| Formula | Symmetry | Theory | Remark | ΔH_mix relative to KHg₂AlS₄ (I222) and KZn₂AlS₄ (I222) [meV per atom] |
|---|---|---|---|---|
| KZnHgAlS₄ | No. 5 | r2SCAN0 | doubtful: it includes the strain energy of another functional's geometry | 10.57 |